Calculated properties

HSE06+D3(BJ) gives hexagonal mercury monoxide a calculated min. direct gap of 2.407 eV.